First-principles data

Pt2Mo-type MoNi2 (Immm, No. 71), biaxially strained by -4.5% in the (001) plane by PET-OMAD-S (machine-learned potential) → E_strained − E_unstrained 71.62 meV/atom, mean in-plane normal stress in the tension-positive convention -21.16 GPa
2H-copper aluminum oxide (P63/mmc, No. 194), under biaxial strain of -3.6% in the (11-20) plane, other dimensions fixed by r2SCAN+D3(BJ)-ATM → E_strained − E_unstrained 49.47 meV/atom, mean in-plane normal stress in the tension-positive convention -24.46 GPa
Zr2N2S (P-3m1, No. 164), -0.8% [0001] uniaxial strain by PBEsol → E_strained − E_unstrained 0.628 meV/atom, stress along the uniaxial loading direction (positive for tension) -1.706 GPa
CdGaAlSSe3 (P1, No. 1), biaxially strained by +1% in the (001) plane by SevenNet-0 (machine-learned potential) → E_strained − E_unstrained 0.594 meV/atom, mean in-plane normal stress in the tension-positive convention 0.362 GPa
B3 beryllium sulfide, biaxially strained by +1% in the (111) plane by r2SCAN → E_strained − E_unstrained 1.997 meV/atom, mean in-plane normal stress in the tension-positive convention 2.287 GPa
SrZnO2 (R-3m), -1.2% biaxial strain in the (0001) plane by PBEsol → E_strained − E_unstrained 1.981 meV/atom, mean in-plane normal stress in the tension-positive convention -1.145 GPa
K2Na2OSe (P4mm, No. 99), biaxially strained by -0.8% in the (100) plane by vdW-DF-cx → E_strained − E_unstrained 0.629 meV/atom, mean in-plane normal stress in the tension-positive convention -0.505 GPa
ordered AlP0.5As0.5 (R-3m, No. 166), biaxially strained by +1.6% in the (0001) plane by GFN1-xTB (tight binding) → E_strained − E_unstrained 3.038 meV/atom, mean in-plane normal stress in the tension-positive convention 1.968 GPa
chalcopyrite zinc tin phosphide, uniaxial ε_[110] = +3%, ε⊥ = 0 by PET-OMat-S (machine-learned potential) → E_strained − E_unstrained 7.682 meV/atom, stress along the uniaxial loading direction (positive for tension) 3.421 GPa
AuAgCl6 (R-3, No. 148), biaxially strained by -1% in the (0001) plane by r2SCAN → E_strained − E_unstrained 0.339 meV/atom, mean in-plane normal stress in the tension-positive convention -0.230 GPa
Ag3PS4 (silver thiophosphate) (Pmn21, No. 31), biaxially strained by +1% in the (100) plane by r2SCAN → E_strained − E_unstrained 0.977 meV/atom, mean in-plane normal stress in the tension-positive convention 0.728 GPa
trigonal selenium, biaxially strained by +4.5% in the (0001) plane by PET-OMat-S+D3(BJ) (machine-learned potential) → E_strained − E_unstrained 9.067 meV/atom, mean in-plane normal stress in the tension-positive convention 1.155 GPa